{"compound": "single oxygen vacancy near the interface between (100)-oriented orthorhombic HfO₂ and the amorphous Al₂O₃ beneath it", "system": "depth 4.6 Å in o-HfO₂ (from interface 2), 3-fold Hf-coordinated site", "method": "HSE06 hybrid DFT", "remark": "one site in one model; this method missed its lab check", "isotropic 177Hf hyperfine parameter at the most spin-polarized atom in charge state +1 [MHz]": 196.8}
{"compound": "oxygen vacancy with 2 incorporated hydrogen atoms near the interface of amorphous La₂O₃ on amorphous HfO₂", "system": "0.5 Å into the a-HfO₂ from interface 1", "method": "HSE06 hybrid DFT", "remark": "one site in one model; the passivant doesn't stay bonded at the defect; its depth differs with its charge; this method missed its lab check", "isotropic 177Hf hyperfine parameter at the most spin-polarized atom in charge state +3 [MHz]": 198.8}